Calculated properties

At the harmonic transition-state theory on RPBE//rev-vdW-DF2 level, the reaction Mo(PhEt)2* → Mo(cyclo[C(CHCH3)CHCHCHCHCH])(PhEt)* + H* on Mo(321) (PhEt: ethylbenzene) shows a log10 k_fwd (s⁻¹) at 200 °C of 5.7, a log10 k_fwd (s⁻¹) at 300 °C of 6.8, a log10 k_fwd (s⁻¹) at 400 °C of 7.7 and a log10 of the reactive sticking probability at 300 °C of 0.0. According to harmonic transition-state theory on optB88-vdW//rev-vdW-DF2, the elementary step SiCl₂N(CH₃)₂* + * → SiClN(CH₃)₂* + Cl* on Mo₃Si(110) with Si termination (remark: the same calculation in rev-vdW-DF2 missed its lab check on barriers) has a log10 k_fwd (s⁻¹) at 200 °C of 9.2, a log10 k_fwd (s⁻¹) at 300 °C of 9.9, a log10 k_fwd (s⁻¹) at 400 °C of 10.4 and a log₁₀(k_−1/s⁻¹), reverse step, per site with θ = 1 for each reacting adsorbate, T = 300 °C of 10.0. According to harmonic transition-state theory on rev-vdW-DF2, splitting of Al(C₂H₅)₃Cl* into Al(C₂H₅)₂Cl* + C₂H₅* on the mixed aluminum/iridium-terminated IrAl(110) surface (remark: this method missed its lab check on barriers; a bond is so stretched that an adsorbate may be little more than its pieces; the barrier may be far too high, as the path may not begin at the reactant's lowest pose; the path may not begin at the reactant's pose; no saddle was found on the path) has a log10 k_fwd (s⁻¹) at 200 °C of 9.6, a log10 k_fwd (s⁻¹) at 300 °C of 10.4 and a log10 k_fwd (s⁻¹) at 400 °C of 11.0. According to harmonic transition-state theory on RPBE//rev-vdW-DF2, CH₃CHCH₂(ads) → CH₂CHCH₂(ads) + H(ads) on NiAl(110) with mixed Al/Ni termination (remark: the reactant is unbound in this method, so this means little) has a log10 k_fwd (s⁻¹) at 200 °C of 2.5, a log10 k_fwd (s⁻¹) at 300 °C of 4.4 and a log10 k_fwd (s⁻¹) at 400 °C of 5.7.